Formula  Space group  Theory  Remark  Mixing energy relative to In2GaP3 and In2GaSb3 in the P-4m2 structure [meV/atom]
In4Ga2SbP5  C2, monoclinic  LDA  doubtful: it includes the strain energy of another functional's geometry  27.72